Calculated properties

When the capture of a free electron by vapor-phase Te(OH)<sub>2</sub> with dissociation to Te(OH)⁻ + OH is calculated with ωB97M-V//ωB97X-D3(BJ) (remark: not checked against measurements), the thermochemical onset at 0 K is 1.04 eV.